{"compound": "Ir-Ru-Fe-Ni compound Ir₂RuFe₆Ni₃", "space_group": "Cmmm, No. 65", "method": "DFT (PBEsol)", "remark": "doubtful: the cell and its end members may not have kept one structure", "ΔH_mix relative to RuFe₂Ni (P4/mmm) and IrFe₂Ni (P4/mmm) [meV/atom]": -2.496}